According to r²SCAN on HSE06 geometries, Mn at the Zr position (Mn_Zr) in monoclinic ZrO2 (space group P2_1/c, #14) (charge 0, spin 3/2, about C1 symmetry, nucleus: Zr with 7 O at 2.06 to 2.28 Å, 3.3 Å from the atom with the most spin) (remark: hardly checked against measurements for such a metal; the isotropic part is numerically unsure by about 3 MHz; the isotropic part lacks core polarization; in a test radical the isotropic part was over 25% off the all-electron value) has an isotropic hyperfine parameter a for zirconium-91 of -3.30 MHz.
At the PBEsol on HSE06 geometries level, a pair made of Al at the Hf position and La at the Zr position (Al_Hf–La_Zr) in ordered Hf0.5Zr0.5O2 (space group Pc, #7) (polar orthorhombic phase, Hf and Zr in alternate (001) planes, charge -1, spin 1/2, about C1 symmetry, nucleus: Zr with 7 O at 2.06 to 2.28 Å, 2.14 Å from the atom with the most spin) (remark: this charge is never the stable one; the isotropic part is numerically unsure by about 3 MHz; the isotropic part lacks core polarization) shows an isotropic hyperfine parameter a for zirconium-91 of 9.40 MHz.
At the r²SCAN on HSE06 geometries level, an O vacancy (V_O) in ZrSiO4 (space group I4_1/amd, #141) (charge +1, spin 1/2, about Cs symmetry, nucleus: Zr with 7 O at 2.03 to 2.27 Å, 3.78 Å from the atom with the most spin) (remark: this charge is never the stable one; the isotropic part is numerically unsure by about 3 MHz; the isotropic part lacks core polarization; in a test radical the isotropic part was over 25% off the all-electron value) shows an isotropic hyperfine parameter a for zirconium-91 of -9.14 MHz.